Computed values

* α-cristobalite SiO2(101) with 4.9 single silanols per nm², reaction O-Y(MeCp)2* + H2O → O-Y(MeCp)(OH)* + MeCpH (co-reactant's ligand exchange; following O-H* + Y(MeCp)3 → O-Y(MeCp)2* + MeCpH; the grafted Y is bonded to one O and one OH of the surface), 1.63 nm² cell: transition-state theory on rev-vdW-DF2//r2SCAN+rVV10 (remark: r2SCAN+rVV10 missed its lab check on barriers; the products lie above the transition state) log10 of the rate constant of crossing the barrier in s⁻¹ (from the adsorbed state, 400 °C) 7.8
* amorphous Si3N4 functionalized with NH2 (4.3/nm²) and NH (4.3/nm²), etch step (*N)2(*NH)SiF + HF(g) → (*N)(*NH)SiF2 + *NH (HF breaking the Si-N back bond (to *N)), site: Si, initial bonds: F 1.61 Å, N 1.70 Å, N 1.78 Å, N 1.82 Å, bond broken: 1.78 Å, cell area: 1.16 nm²: transition-state theory on r2SCAN+rVV10 (remark: this method missed its lab check on barriers; a higher saddle may lie on the way; a proton is already shared or passed in the adsorbed state; its edge-sharing tetrahedra may be unusually reactive; one patch of a glass that a learned potential made; one site of one small amorphous model; the surface is metastable, as it has a lower form) log10 of the rate constant of crossing the barrier in s⁻¹ (from the adsorbed state, 25 °C) -11.4, log10 of the rate constant of crossing the barrier in s⁻¹ (from the adsorbed state, 250 °C) -1.0, log10 of the rate constant of crossing the barrier in s⁻¹ (from the adsorbed state, 600 °C) 4.5